First-principles data

According to r2SCAN, Zr<sub>3</sub>As (space group P4<sub>2</sub>/n, no. 86) has an average Bader charge of Zr of 0.66 e and an average Bader charge of As of -1.97 e. At the r2SCAN level, TiCu<sub>5</sub>In<sub>2</sub> (space group P4/mmm, no. 123) shows an average Bader charge of Ti of 1.29 e, an average Bader charge of Cu of -0.30 e and an average Bader charge of In of 0.11 e. At the r2SCAN level, Y<sub>3</sub>Pt<sub>7</sub>Au<sub>2</sub> (space group R-3m, no. 166) shows an average Bader charge of Y of 1.85 e, an average Bader charge of Pt of -0.67 e and an average Bader charge of Au of -0.44 e. At the r2SCAN level, PbAl2Sb2O7 (space group R32) shows an average Bader charge of Pb of 1.54 e, an average Bader charge of Al of 2.56 e, an average Bader charge of Sb of 1.87 e and an average Bader charge of O of -1.49 e. At the r²SCAN+U level, orthorhombic perovskite SmFeO<sub>3</sub> shows an average Bader charge of Sm of 2.20 e, an average Bader charge of Fe of 1.89 e and an average Bader charge of O of -1.36 e. According to r2SCAN, Y4Ga2O9 (space group Pbcn) has an average Bader charge of Y of 2.23 e, an average Bader charge of Ga of 1.90 e and an average Bader charge of O of -1.41 e. According to r2SCAN, Gd3BS6 (space group Cmc21) has an average Bader charge of Gd of 1.94 e, an average Bader charge of B of 1.58 e and an average Bader charge of S of -1.23 e. At the r2SCAN level, TiCuAl<sub>2</sub> (space group P4/mmm, no. 123) shows an average Bader charge of Ti of 1.03 e, an average Bader charge of Cu of -1.21 e and an average Bader charge of Al of 0.09 e. At the r²SCAN+U level, SrFeTeO6 (space group C2) shows an average Bader charge of Sr of 1.72 e, an average Bader charge of Fe of 1.98 e, an average Bader charge of Te of 3.42 e and an average Bader charge of O of -1.19 e. According to r2SCAN, Ca<sub>2</sub>CeThN<sub>4</sub> (space group P2/m, no. 10) has an average Bader charge of Ca of 1.47 e, an average Bader charge of Ce of 1.98 e, an average Bader charge of Th of 2.32 e and an average Bader charge of N of -1.81 e. According to r2SCAN, Li<sub>2</sub>Mg<sub>2</sub>NiIrSn<sub>2</sub> (space group P-4m2, no. 115) has an average Bader charge of Li of 0.84 e, an average Bader charge of Mg of 1.56 e, an average Bader charge of Ni of -1.26 e, an average Bader charge of Ir of -2.39 e and an average Bader charge of Sn of -0.58 e. At the r²SCAN+rVV10 level, C<sub>4</sub>H<sub>8</sub>N<sub>10</sub>O<sub>6</sub> (space group P2<sub>1</sub>/c, no. 14) shows an average Bader charge of C of 1.41 e, an average Bader charge of H of 0.60 e, an average Bader charge of O of -0.77 e and an average Bader charge of N of -0.59 e. At the r²SCAN+rVV10 level, C<sub>10</sub>H<sub>7</sub>F<sub>2</sub>MnO<sub>2</sub> (space group P-1, no. 2) shows an average Bader charge of Mn of 1.05 e, an average Bader charge of H of 0.10 e, an average Bader charge of C of 0.21 e, an average Bader charge of O of -1.22 e and an average Bader charge of F of -0.69 e. According to r²SCAN+rVV10, C<sub>4</sub>H<sub>7</sub>KO<sub>6</sub> (space group Cc, no. 9) has an average Bader charge of K of 0.89 e, an average Bader charge of H of 0.39 e, an average Bader charge of C of 0.99 e and an average Bader charge of O of -1.26 e. According to r2SCAN, YVFe<sub>10</sub>Co (space group Imm2, no. 44) has an average Bader charge of Y of 1.66 e, an average Bader charge of V of 0.85 e, an average Bader charge of Fe of -0.20 e and an average Bader charge of Co of -0.50 e. According to r2SCAN, Na<sub>3</sub>LiBi<sub>2</sub>O<sub>6</sub> (space group C2/m, no. 12) has an average Bader charge of Na of 0.87 e, an average Bader charge of Li of 0.91 e, an average Bader charge of Bi of 2.11 e and an average Bader charge of O of -1.29 e.